Calculated properties

| Crystal | System | Theory | Remark | Result |
|---|---|---|---|---|
| Ge(111) with one H on each top Ge atom | etch step I2(g) → I (on its neighbour I) + I (on the site's own Ge), with the surface's Ge-I parted (the first reaction of I2 near the Ge-Ge back bond of (*Ge)GeI3; once the site has reacted with 2 HI), 1.25 nm² cell | r2SCAN+rVV10 | this method missed its lab check on barriers; another bond may react more easily | activation energy from the adsorbed state 0.91 eV; relative energy of the transition state, with the separated reactants as zero 0.25 eV; energy barrier for the back reaction 0.87 eV |
| a-SiO2 with 4.1 OH/nm² | reaction O-H* + O-PCl2* → (O)2PCl* + HCl (later ligand exchange; following O-H* + PCl3 → O-PCl2* + HCl; the grafted P is bonded to one O of the surface), 1.45 nm² cell | HSE06-D3(BJ)//r2SCAN+rVV10 | r2SCAN+rVV10 missed its lab check on barriers; one patch of a glass that a learned potential made | activation energy Ea 1.35 eV; energy barrier of the reverse surface reaction, from adsorbed products 1.34 eV |
| (0001) face of beta-Si3N4 bearing 6.0 fluorine atoms and 6.0 NH per square nanometer | etch step (*N)2SiF2 + Cl(g) → (*N)SiClF2 + *N• (Cl• breaking the Si-N back bond, from the Si side; once the site has reacted with 1 HF; the site also has a dative bond to *NH2), 1.50 nm² cell | HSE06-D3(BJ)//r2SCAN+rVV10 | this method missed its lab check on barriers; any barrier to the etchant's arrival is left out; semilocal DFT tends to lower or remove radicals' barriers; the gas has taken charge in one state, which semilocal DFT tends to put too low; the saddle covers only a later part of the step; the saddle may be that of another motion | activation energy from the adsorbed state 0.14 eV; max_(i<j) (Ej − Ei) along the reaction path 0.14 eV |
| silicon (100) surface in the 2×1 reconstruction with one chlorine atom at each end of every dimer | etch step (*Si)2(*SiCl)SiCl + CF3(g) → (*Si)2SiCl(CF3) + *SiCl• (CF3• breaking the Si-Si dimer bond), 1.18 nm² cell | HSE06-D3(BJ)//r2SCAN+rVV10 | this method missed its lab check on barriers; a lower path may exist; semilocal DFT tends to lower or remove radicals' barriers | activation energy from the adsorbed state 0.94 eV; transition-state energy minus the sum of the isolated reactant energies 0.80 eV; energy barrier for the reverse reaction 0.97 eV; effective activation energy Ea,eff (greatest rise from any state to any later state) 0.94 eV |
| α-AlF3(01-12) at its fivefold-coordinated site | ligand transfer F* + Si(CH3)3(NMe2) → NMe2* + SiF(CH3)3, which hands NMe2 to a top Al atom (originally bonded to 5 F), 1.92 nm² cell | r2SCAN+rVV10 | this method missed its lab check on barriers | activation energy from the adsorbed state 1.46 eV; relative energy of the transition state, with the separated reactants as zero -0.10 eV; transition-state energy relative to the adsorbed products 0.54 eV |
| hydroxyl-covered α-Al2O3(0001) surface bearing 15.3 bridging OH groups nm⁻² | reaction CoCp(CO)2 → Co(C5H5)(CO)* + CO (neutral ligand's displacement), 1.37 nm² cell | r2SCAN+rVV10 | not checked against measurements; a spin crossing wasn't calculated; a structure isn't fully relaxed; its electronic state is in doubt | activation energy from the adsorbed state 1.83 eV; ΔE‡ measured from the infinitely separated reactants 1.01 eV; energy barrier of the reverse surface reaction, from adsorbed products 0.16 eV |
| dimerized Si0.5Ge0.5(100)-(2×1) with all dimer atoms singly capped by fluorine | etch step F2(g) → F (on a further Ge) + F (on the site's neighbour Si and a further Ge), with the surface's Si-Ge parted (the first reaction of F2 near the Si-Si back bond of (*Si)2SiF2; once the site has reacted with 1 F2), near the site: one Si that starts bonded to Si at 2.33, Ge at 2.39, Ge at 2.39 and Ge at 2.40 Å, 1.22 nm² cell | RPBE//r2SCAN+rVV10 | r2SCAN+rVV10 missed its lab check on barriers; another bond may react more easily; one random arrangement of the alloy | activation energy from the adsorbed state 0.13 eV; transition-state energy minus the sum of the isolated reactant energies 0.35 eV; energy barrier for the reverse reaction 4.40 eV; effective activation energy Ea,eff (greatest rise from any state to any later state) 0.35 eV |
| hydroxylated m-ZrO2(-111) surface bearing 2.3 terminal and 2.3 bridging OH plus 2.3 H2O per nm² | reaction O-H* + SiH(NMe2)3 → O-SiH(NMe2)2* + HNMe2 (first ligand exchange), 1.33 nm² cell | HSE06-D3(BJ)//r2SCAN+rVV10 | r2SCAN+rVV10 missed its lab check on barriers | activation energy from the adsorbed state 0.52 eV; ΔE‡ measured from the infinitely separated reactants -0.49 eV; energy barrier of the reverse surface reaction, from adsorbed products 1.33 eV; energetic span δE, max(Ej − Ei) with state j after state i, desorption included 0.57 eV |
| otherwise H-capped (11-20) surface of the 4H polytype of SiC | reaction SiCl2(g) + CH3* → CH2(SiHCl2)* (insertion in a surface bond) at a surface Si atom, a neighbouring C bears H, 1.07 nm² cell | HSE06-D3(BJ)//r2SCAN+rVV10 | not checked against measurements; a higher saddle may lie on the way | activation energy from the adsorbed state 2.29 eV; energy of the activated complex with the isolated reactants taken as zero 1.42 eV; backward energy barrier 3.39 eV; effective activation barrier E_eff (maximum height of any state above any preceding state) 2.29 eV |